Within r2SCAN ΔSCF on r2SCAN+rVV10 geometries, a C atom (in C5H3F6O2; bonded to 3 F and C; one of 2 alike) of reacted hexafluoroacetylacetone (enol) (turned into C5H3F6O2 (with H from the slab, on Si)) on hydrogen-passivated Si(111) surface with one H per outermost Si atom (θ = 0.87 nm⁻²) (remark: not checked against measurements; other products may be lower; less sure, as electrons probably drifted into a level that the hole pulls down) is found to have a core-level C 1s binding-energy shift (relative to C bonded to 3 F and C in gaseous Hhfac, a mean over 2 such atoms) of -1.88 eV and a final-state (screening) part of the C 1s shift (relative to C bonded to 3 F and C in gaseous Hhfac, a mean over 2 such atoms) of -1.04 eV.

Within HSE06 ΔSCF on r2SCAN+rVV10 geometries, a C atom (in C3H9Si; bonded to 3 H and Si; C-Si 1.86 Å; one of 2 alike) of reacted SiMe3Cl (split into C3H9Si (on O) and Cl (on Zn)) on bare wurtzite ZnO(10-10) (coverage 0.75 per nm²) (remark: not checked against measurements; other products may be lower) is found to have a core-level C 1s binding-energy shift (relative to C bonded to 3 H and Si in gaseous SiMe3Cl) of -1.00 eV.